Task: estimate the r2SCAN+U result for the calcium manganese fluoride CaMn₂₃F₄₈ (No. 1).
Answer: net spin moment 0.1 Bohr magnetons per atom

Q: What does r²SCAN give for Pd2AuHg (Fm-3m)?
A: The net spin moment is 0.0 Bohr magnetons per atom.